DFT results

## amorphous HfO2 with 6.7 OH per nm², reaction O-[C3H9Si]* + Ru(EtCp)2 → O-Ru(EtCp)* + [C3H9Si]EtCp (Ru(EtCp)2 = bis(ethylcyclopentadienyl)ruthenium) at a full inhibitor layer of (dimethylamino)trimethylsilane (bound by SiMe3(NMe2) + H* → SiC3H9* + C2H7N; 2.5 per nm²), 1.19 nm² cell, gas at 10 Pa
transition-state theory on rev-vdW-DF2//r²SCAN+rVV10 results
remark: not checked against measurements; from a constrained structure, not a true saddle; one patch of a glass that a learned potential made; with estimated vibrations
log10 of the rate constant of the reaction from the adsorbed state in s⁻¹ (250 °C): -34.9

## initially bare RuO2(110), after replacing 7.7 O per nm² by 2 Cl each, reaction O(surface) + Cl2(g) → 2 Cl(surface) + 1/2 O2(g), 1.18 nm² surface cell
r²SCAN+rVV10 results
remark: not checked against measurements; a rebuilt layer, which a real surface needn't reach; its electronic state is in doubt
mean reaction energy (from zero up to this coverage): -0.60 eV

## clean 2×1-reconstructed Si(001) surface, band of the antisymmetric Ge-H stretch of GeH2 bonded to Ge and Si (one mode per cell) at the reacting site after the step Ge2H6(g) → Ge2H5* + H* (at neighbouring atoms of two dimers in one row (bare Si and bare Si)), cell area 2.4 nm²
GGA-PBEsol results
remark: the product may have lower forms
mean length of the stretching bonds: 1.535 Å

## amorphous In-Ga-Zn oxide (In:Ga:Zn = 1:1:2), O atom (bonded to 4 Zn; 3.33 Å from the defect) at an O vacancy holding one H (charge -1; as H on metal; the missing O was bonded to 1 Ga and 2 Zn; nearest metals Zn at 1.6 Å, Zn at 1.9 Å, Ga at 2.0 Å, Zn at 2.9 Å and Ga at 3.3 Å)
r²SCAN results
remark: not checked against measurements; a learned potential made the glass; it may ionize in a larger cell; metals trap two of the electrons, and in HSE06 such forms are almost never as stable as charge +1; without the cell's charged background, about 0.2 eV higher per unit of positive charge; with the core hole its sign may differ
initial-state O 1s binding-energy shift (relative to its element's mean in the defect-free film): 0.04 eV
initial-state O 1s binding-energy shift (relative to the same atom without the defect): -0.11 eV

## cubic boron nitride (F-43m), substitutional Al on the B site at the (111) intrinsic stacking fault, net charge 0 e
PBEsol on r²SCAN geometries results
remark: not checked against measurements
segregation energy (on the site nearest the fault plane, negative if bound): -0.311 eV

## monoclinic (P21/c) HfO2 with Ce on 12.5% of the cation sites, clamped to the polar phase's (111) plane at 0% biaxial strain, in its own lowest orientation, one quasi-random Hf28Ce4O64 cell
r²SCAN+rVV10 results
remark: the monoclinic phase is strongly distorted
volume per cation site: 35.64 Å³
mean in-plane stress (positive if tensile): 2.4 GPa

## diamond (carbon), arsenic diffusing interstitially, path: the lowest for long-range travel, charge +1
r²SCAN results
remark: a change of spin could lower the barrier; this method missed its lab check
migration volume (positive if pressure raises the barrier): 0.8 Å³
slope of the migration barrier with tensile biaxial strain in the (001) plane (minimum over orientations): -289 meV/%
slope of the migration barrier with tensile biaxial strain in the (001) plane (maximum over orientations): 206 meV/%
slope of the migration barrier with tensile strain under uniaxial stress along [110] (minimum over orientations): -149 meV/%
slope of the migration barrier with tensile strain under uniaxial stress along [110] (maximum over orientations): 119 meV/%

## dissociation of gaseous MoCl4Br⁺ into MoCl3Br and Cl⁺
ωB97M-V//ωB97X-D3(BJ) results
remark: not checked against measurements
dissociation energy at 0 K: 5.30 eV

## surface reaction Si2H6_ads + F_ads → SiH3SiH2_ads + HF_ads on Si-terminated Mo5Si3(110)
harmonic transition-state theory on rev-vdW-DF2 results
remark: this method missed its lab check on barriers; an earlier saddle may be higher; a reactant or product has no intact minimum
log10 of the backward rate constant in s⁻¹ (300 °C, per site at unit coverages): 6.6

## Si3Ge (P-4m2) with P on 2.08% of the Si sites (7.5×10²⁰ cm⁻³), ordered alloy, periodic array of neutral dopants, site beside 4 Si, at the undoped r2SCAN lattice, site symmetry -42m, no spin-orbit coupling
r²SCAN results
remark: not checked against measurements; another form is close in energy, and other methods may prefer it
shift of the valence band edge on doping (aligned at the host's cores): -0.056 eV
spectral weight kept by the valence band edge: 99 %
share of the valence band edge on P: 1.4 %
shift of the conduction band edge on doping (aligned at the host's cores): -0.026 eV
spectral weight kept by the conduction band edge: 100 %
share of the conduction band edge on P: 1.1 %

## 0.25 ML O(fcc)/Ir(111)-(2×2), C atom (bonded to H, 2 C and Ru; one of 9 alike) of intact adsorbed RuCp2, surface coverage 0.98 nm⁻²
r²SCAN ΔSCF on r²SCAN+rVV10 geometries results
remark: not checked against measurements; partly dissociated, with a bond stretched by over 18%; the hole is probably overscreened in this small cell
core-level C 1s binding-energy shift (relative to C bonded to H, 2 C and Ru in gaseous RuCp2, after adding the adsorbate-free surface's work function): 0.80 eV
final-state (screening) part of the C 1s shift (relative to C bonded to H, 2 C and Ru in gaseous RuCp2, after adding the adsorbate-free surface's work function): -1.45 eV

## a Ga dangling bond (backed by two As and one O) near the interface of Al2O3 on cation-terminated In0.5Ga0.5As(001), 0.5 Å into the In0.5Ga0.5As from interface 1, the upper cation-terminated (001) face of In0.5Ga0.5As against Al2O3, total charge +1, reaction: Ga-H → bare Ga + H in a nearby bond
HISS results
remark: one path at one site in one model; the bonds that change differ from those named; not checked against measurements
energy of the final state relative to the neutral passivated site alone and a hole at the valence edge of In0.5Ga0.5As: 0.50 eV